DFT results

r2SCAN+rVV10 with HSE06 band edges predicts that 1L-Sb$_{2}$Te$_{3}$ in contact with titanium nitride (110) (remark: the sheet didn't stay whole; this method failed a lab check: a barrier's change between two contacts, against spectra) has an electron barrier of -0.387 eV and a hole barrier of 1.12 eV.